formula, space group, case, theory, remark, result
amorphous SiO2 surface model (OH coverage = 4.1 nm⁻²), -, "band of the Si-O stretch of OH bonded to Si (mixed with the motion of the slab's own bonds; the lower in wavenumber of 2 such; one mode per cell) at the reacting site before the step O-H* + SiMe3Cl → O-SiMe2Cl* + CH4, 1.5 nm² cell", PBEsol, "not checked against measurements; one small patch, and a learned potential made the glass; less sure, as it couples to atoms that were held", "infrared intensity (per cell, field normal to the surface) 6.9 km/mol"
gaseous SiH3(NEtMe), -, name: (ethylmethylamino)silane, ωB97M-V//ωB97X-D3(BJ), -, N 2p share of the orbital emptied by vertical ionization 68 %; H 1s share of the orbital emptied by vertical ionization 21 %; C 2p share of the orbital emptied by vertical ionization 8 %; root-mean-square radius of the orbital emptied by vertical ionization 1.6 Å
"NiSi(010) (clean surface, Pnma indexing, b = shortest axis)", -, "O atom (in C5CrO5; bonded to C, and to Si of the surface) of reacted Cr(CO)6 (split into C5CrO5 (on Ni and Si) and CO (on Ni)), coverage 0.89 per nm²", RPBE ΔSCF on r²SCAN+rVV10 geometries, "not checked against measurements; the thin slab distorts; the surface is metastable, as it has a lower form; other products may be lower", "core-level O 1s binding-energy shift (relative to O bonded to C in gaseous Cr(CO)6, after adding the adsorbate-free surface's work function) -1.99 eV"
amorphous SiCN:H with a hydrogen content of 21 at.% (simulation cell Si46N32C26H28), -, "reaction Si-H + H2O → Si-OH + H2 of one molecule with one Si-H bond, at one 1.49 Å bond picked as typical, with the attacked Si bonded to 1 H, 1 N and 2 C, and the leaving H to 1 Si", r²SCAN on r²SCAN+rVV10 geometries, "barely checked against measurements; the glass is a bond-switching model; this glass's gap and easiest reactions may be those of defects; probably about 0.2 eV too low, to judge by coupled cluster on molecules", transition-state energy (relative to the free gas and the empty glass) 1.60 eV
amorphous InGaZnO4 (cooled at 3 K/ps), -, "O atom (bonded to 1 In and 3 Zn; 3.40 Å from the defect) at interstitial H (charge +1; as a hydroxyl; nearest metals Ga at 2.3 Å, Ga at 2.7 Å, In at 2.8 Å, Zn at 2.9 Å and In at 3.0 Å)", HSE06 on r²SCAN geometries, such values missed their lab check; a learned potential made the glass; includes a lasting rearrangement of the glass, quadrupole coupling C_Q of ¹⁷O -2.18 MHz
the aqueous reaction SiF2(NH2)2 + H3PO4 → NH3 + SiF2(NH2)(OP(O)(OH)2), -, "undissociated molecules at 1 mol/L in pure water, no explicit solvent", DLPNO-CCSD(T)/CBS//B3LYP-D4 plus ωB97M-V/SMD solvation, checked against only a few measurements, Gibbs energy of reaction at 25 °C -27.3 kJ/mol
SiH4 on InP(100)(2×2) terminated by P dimers carrying one H per dimer, -, "coverage 0.72 per nm², intact", rev-vdW-DF2//r²SCAN+rVV10, not checked against measurements, adsorption energy (negative if bound) -0.26 eV
gas-phase dissociative ionization e⁻ + AuMe(NH3) → Au(NH3) + CH3⁺ + 2 e⁻, -, -, B2GP-PLYP-D3(BJ)//ωB97X-D3(BJ), not checked against measurements, thermochemical threshold energy at 0 K 13.14 eV
Si_2O≡Si dangling bond near the interface in Si(001)/SiO2/Hf0.5Zr0.5O2, -, "0.5 Å into the Si from interface 4, the lower (001) face of Si against SiO2", HSE06, one site in one model; this method failed its lab check, vertical level above valence band of Si (charge +1 to 0) 0.77 eV; relaxation energy after the vertical transition (charge +1 to 0) 0.52 eV; mass-weighted displacement ΔQ between the charge states (+1/0) 3.3 amu^½ Å
gaseous GaF3(NHMe2), -, name: (dimethylamine)trifluorogallium, r²SCAN-D4//ωB97X-D3(BJ), not checked against measurements, vertical ionization energy 11.20 eV; adiabatic ionization energy (the cation is in loosely held pieces) 9.36 eV; adiabatic electron affinity (the anion is in loosely held pieces) 0.47 eV; anion vertical detachment energy (the anion is in loosely held pieces) 3.47 eV
gaseous GaCl2(NMe3), -, name: dichloro(trimethylamine)gallium, ωB97X-D3(BJ), -, Hirshfeld charge on the Ga atom 0.26 e; Hirshfeld charge on each Cl atom -0.28 e; Hirshfeld charge on the trimethylamine ligand 0.30 e; Hirshfeld spin population on the Ga atom 0.69; Hirshfeld spin population on each Cl atom 0.10; Hirshfeld spin population on the trimethylamine ligand 0.1
"a 5-atom Au cluster on bare Si(100), with buckled dimers (p(2×2))", -, "lowest form found, unreacted with the surface", PBEsol, the same calculation in r2SCAN+rVV10 missed its lab check; may include a change of the surface itself; rests on an intact structure that is metastable against reacting with the surface, energy to detach one atom as an isolated adatom 0.54 eV
SiMe2(NMe2)2 adsorbed on bare Ti(0001), -, "coverage 0.84 per nm², reacted: split into SiC4H10N (on Ti), 2 × H (on Ti) and C2H6N (on Ti), 1 Si-N and 2 C-H bonds opened", rev-vdW-DF2, the same calculation in r2SCAN+rVV10 missed its lab check; the program warned about an electronic state; other products may be lower, reactive adsorption energy from the gas (negative if exothermic) -4.45 eV
zinc-blende BP, F-43m, "As on B's site, charge +2, no free-carrier scattering, 1e20 defects/cm³, 300 K, relaxation-time approximation", HSE06 (partly with r²SCAN force constants) + T-matrix and Boltzmann transport, "the same calculation in r2SCAN missed its lab check on dopants that give free carriers; from a small supercell, whose images affect the defect strongly", phonon frequency (below which 50% of the heat is carried) 3.4 THz; phonon mean free path (below which 50% of the heat is carried) 400 nm
Al2O3 (aluminum oxide), #167, "corundum-type structure, in shear on (0001) along [1-100], other stresses relaxed", r2SCAN, -, volume change (at 1.4% shear strain) 0.0 %; volume change (at 3.5% shear strain) 0.1 %; volume change (at 7% shear strain) 0.4 %; volume change (at 10.5% shear strain) 1.0 %; volume change (at 14% shear strain) 1.8 %; volume change (at 17.5% shear strain) 3.1 %
gas-phase reaction InF3 + HCl → InClF2 + HF, -, -, PW6B95-D3(BJ)//ωB97X-D3(BJ), -, reaction enthalpy at 298 K -61.8 kJ/mol
CH3CCHC adsorbed on the Ni (111) facet, -, -, r²SCAN+rVV10//rev-vdW-DF2, the same calculation in rev-vdW-DF2 missed its lab check, formation energy (against CH4(g) and H2(g)) 4.68 eV
nitrogen incorporated in place of oxygen in an amorphous Ga-Zn-O network (Ga-to-Zn ratio of 1 to 5), -, "at an O site originally bonded to Ga at 1.87 Å, Zn at 2.02 Å, Zn at 2.03 Å, Zn at 2.12 Å", HSE06, "a learned potential made the glass; not checked against measurements, and a related check on crystals missed; a single hole may be bound too weakly; one site in one model", transition level below conduction band (+1/0) 1.32 eV; transition level below conduction band (0/-1) 1.07 eV; transition level above valence band (+1/0) 1.20 eV; transition level above valence band (0/-1) 1.45 eV
gaseous SiMe3(StBu), -, name: (tert-butanethiolato)trimethylsilane, r²SCAN-D4//ωB97X-D3(BJ), not checked against measurements, vertical ionization energy 8.16 eV; adiabatic ionization energy 7.91 eV; adiabatic electron affinity (the anion is in loosely held pieces) 0.31 eV; anion vertical detachment energy (the anion is in loosely held pieces) 2.65 eV
CH3C(O)2CHC(CH3)O adsorbed on Mo(110), -, -, rev-vdW-DF2, -, net Bader charge on the adsorbate -2.34 e; work function change on adsorption (one adsorbate per 1.12 nm²) -0.70 eV; highest harmonic wavenumber of the adsorbate 3037 cm-1
zinc-blende GaAs, F-43m, "Sr on Ga's site, charge -1, Sr relaxed off the site, no free-carrier scattering, 1e20 defects/cm³", HSE06 (partly with r²SCAN force constants) + T-matrix and Boltzmann transport, "the same calculation in r2SCAN missed its lab check on dopants that give free carriers; the defect's scattering is probably a little low; from a small supercell, whose images affect the defect strongly", lattice thermal conductivity at 200 K 23.3 W/(m K); lattice thermal conductivity at 400 K 14.7 W/(m K); lattice thermal conductivity at 600 K 10.8 W/(m K)
gaseous MoCl2, -, -, ωB97M-V//PBE0-D3(BJ), -, ground-state spin multiplicity 5
V on Pd(111) in pseudomorphic registry, -, -, r²SCAN+rVV10, this method missed its lab check on wetting; the slab's magnetism may be an artefact, "energy per atom to add monolayer 1 from the unstrained bulk metal (negative if it wets) 0.32 eV; energy per atom to add monolayer 2 from the unstrained bulk metal -0.25 eV; energy per atom to add monolayer 3 from the unstrained bulk metal 0.09 eV; change in surface energy from the first monolayer, against the bulk metal 0.78 J/m²; binding energy per atom of the first monolayer against free atoms (positive if bound) 4.59 eV; energy per atom to bury the first monolayer under the substrate's top layer -1.11 eV"
Ge(100)-(2×1)-H phase with all dimers doubly occupied as H–Ge–Ge–H, -, "band of the rock of CH3 bonded to N (mixed with the antisymmetric deformation of CH3 bonded to N; the highest in wavenumber of 3 such; 3 modes per cell) at the reacting site after the step Ge-H* + Hf(NMe2)4 → Ge-Hf(NMe2)3* + HNMe2, 1.3 nm² cell", r²SCAN+rVV10, the product may have lower forms, harmonic wavenumber (intensity-weighted mean) 1284 cm-1
amorphous In-Ga-Zn oxide (In:Ga:Zn = 1:2:1), -, "O atom (bonded to 1 In and 2 Ga; 3.08 Å from the defect) at an O vacancy holding two H (charge 0; as two H on metals; the missing O was bonded to 1 In, 2 Ga and 1 Zn; nearest metals Zn at 1.9 Å, Ga at 2.0 Å, In at 2.2 Å, Ga at 3.0 Å and Ga at 3.2 Å)", LAK on r²SCAN geometries, such values missed their lab check; a learned potential made the glass; includes a lasting rearrangement of the glass, quadrupole coupling C_Q of ¹⁷O 5.38 MHz
splitting of an adsorbed C2H4 molecule into 2 CH2 adspecies on Rh(111), -, -, rev-vdW-DF2, -, C-C distance in the transition state (breaking bond) 1.97 Å; magnitude of the transition state's imaginary frequency (rigid slab) 500 cm-1; net Bader charge on the adsorbate in the transition state -0.30 e; zero-point correction to the forward barrier -0.11 eV
dimerized (100) surface of Si0.5Ge0.5 with (2×1) periodicity and one hydrogen atom adsorbed on each dimer atom, -, "reacted (benzene)(1,3-cyclohexadiene)ruthenium (turned into C12H15Ru (with H from the slab, on Si)), coverage 0.82 per nm²", r²SCAN on r²SCAN+rVV10 geometries, one random arrangement of the alloy; other products may be lower, shift of the vacuum level by the adsorbate (relative to the adsorbate-free surface) -0.92 eV
amorphous In-Zn oxide (In:Zn = 5:1), -, "O atom (neighbours Zn at 2.05 Å (which has 5 O), In at 2.17 Å (4 O), In at 2.22 Å (4 O), In at 2.23 Å (5 O); 1.99 Å from the defect) at an O vacancy (charge +1; the missing O was bonded to 2 In and 1 Zn; nearest metals In at 1.6 Å, Zn at 2.1 Å, In at 2.5 Å, In at 2.6 Å and Zn at 2.7 Å)", LAK on r²SCAN geometries, not checked against measurements; a learned potential made the glass; it may ionize in a larger cell; this form is never the stable one in HSE06, isotropic ¹⁷O hyperfine coupling -90.0 MHz; principal ¹⁷O hyperfine value (smallest in size) -75.0 MHz; principal ¹⁷O hyperfine value (middle in size) -76.0 MHz; principal ¹⁷O hyperfine value (largest in size) -120 MHz
interstitial H segregated to the IrAl(110)/WC-structured TaN(0001) interface with Ta termination of the TaN, -, "one solute atom per 1.14 nm², matched at 9:16 surface cells, rotated by 5.9°, TaN strained by -0.4% and -4.2%", r2SCAN, "not checked against measurements; an idealized interface, with no sites tried inside the TaN; the host has moments that may be an artifact; the conductor would break within itself first", free-surface segregation energy from an interstitial site in bulk IrAl (negative if bound) (solute on the IrAl fracture surface) -2.45 eV
antipolar Pbca-Hf0.5Zr0.5O2 with 3.12% of the host cations replaced by calcium and 1.56% of the oxygen sites left vacant to compensate, -, "clamped to the polar phase's (111) plane at -1% biaxial strain, in its own lowest orientation, one quasi-random Zr16Hf15CaO63 cell", PBEsol, not checked against measurements, shortest edge of the pseudocubic cell 5.003 Å; middle edge of the pseudocubic cell 5.064 Å; longest edge of the pseudocubic cell 5.224 Å
the aqueous oxidation of the Ge-Ge bond of GeH(GeH3)F-GeH3 (a cluster model of germanium) by H2O2, -, "3 further explicit waters, etchant at 1 mol/L, multistep oxidation", ωB97M-V/SMD//B3LYP-D4, this method missed its lab check; the change with temperature is unreliable; ωB97M-V's barriers for Ge and SiGe are far above those from measured etch rates, "Gibbs energy barrier at 80 °C (largest rise from the reactants or any minimum reached first) 143.0 kJ/mol; log10 of the Eyring rate per bond in s⁻¹ (80 °C, 1 mol/L of etchant) -8.3"
dissociative electron attachment to gas-phase Ru(C2H4) giving Ru⁻ + C2H4, -, -, r²SCAN-D4//ωB97X-D3(BJ), not checked against measurements; an atom's spin-orbit lowering may be too small, thermochemical threshold energy at 0 K 0.88 eV